1. LiAl2Se3I (space group Cm): r²SCAN+rVV10 average volume per atom 26.3 Å³ per atom
2. orthorhombic Ge2S3 (space group Cmcm): r²SCAN+rVV10 with independent particles and HSE06's gap, at 589 nm double refraction at 589 nm (if that is longer than the direct-gap wavelength) 0.130, n at 589 nm (for ħω < direct Eg) 2.58
3. orthorhombic Ir2Y3Ge3 (space group Cmcm): r2SCAN transport spin polarization (negative if minority spins dominate) 0.0 %, minimum plasma frequency over all directions 2.35 eV, free-carrier plasma frequency along the direction where it is highest 3.97 eV, ρλ product 25.7 10⁻¹⁶ Ω m², ρ0λ along the optimal transport axis 16.8 10⁻¹⁶ Ω m², ρλ figure of merit along the least favorable axis 35.9 10⁻¹⁶ Ω m²
4. Li2AuAlAs2 (space group Ibam): r²SCAN+rVV10 crystallographic density Dx 6.00 g/cc, energy above the lowest-energy combination of other phases 65 meV per atom, E_coh 3.36 eV/atom